DFT results

crystal & space group & functional & result \\
\hline
holmium ruthenium germanide (HoRuGe) & Pnma & r²SCAN & mean atoms-in-molecules (AIM) charge on Ho 1.53 e; mean atoms-in-molecules (AIM) charge on Ru -1.00 e; mean atoms-in-molecules (AIM) charge on Ge -0.52 e \\
francium potassium bromide (FrK$_{2}$Br$_{3}$) & P$\bar{3}$m1 & r2SCAN+rVV10 & mean atoms-in-molecules (AIM) charge on Fr 0.83 e; mean atoms-in-molecules (AIM) charge on K 0.84 e; mean atoms-in-molecules (AIM) charge on Br -0.84 e \\
sodium lithium tin oxide (Na$_{3}$LiSn$_{2}$O$_{6}$) & C2/m & r²SCAN & effective mass of electrons along the crystallographic a axis 0.35 m0; electron effective mass m$_{e}$* along the b direction 0.36 m0; effective electron mass along c* 0.42 m0 \\
CsCu3Zn2V2O10Cl & C2 & r2SCAN+U & largest sphere-integrated spin magnetic moment 0.67 Bohr magnetons \\